We ran ωB97M-V//ωB97X-D3(BJ) on the gas-phase dissociation InH3(SMe2) → InH2(SMe2) + H (remark: not checked against measurements) and found that its bond strength (BDE, 0 K) is 3.15 eV.
When the gas-phase dissociation Hf(NMe2)(OH) → Hf(NMe2) + OH is calculated with CCSD(T)//ωB97X-D3(BJ) (remark: not checked against measurements), the bond strength (BDE, 0 K) is 5.70 eV.
When the Zr(OH) + Cl channel of gas-phase ZrCl(OH) dissociation is calculated with CCSD(T)//ωB97X-D3(BJ) (remark: not checked against measurements; a ground state's spin is unsure), the bond strength (BDE, 0 K) is 5.03 eV.
When the BHCl + F channel of gas-phase BHFCl dissociation is calculated with r2SCAN-D4//ωB97X-D3(BJ) (remark: not checked against measurements), the bond strength (BDE, 0 K) is 7.06 eV.